Simulation summary

Task: estimate the BLYP result for YScC3N6 in Cm.
Answer: energy of mixing from Y2C3N6 and Sc2C3N6 in the C2/m structure 10.42 meV/atom